Simulation summary

When ZrMoO5 (zirconium molybdenum oxide) in No. 15 is calculated with r²SCAN, the total magnetic moment per atom is 0.00 μ_B/atom. We ran r²SCAN on LiGaO2 (lithium gallium oxide) in No. 129 and found that its total magnetic moment per atom is 0.00 μ_B/atom.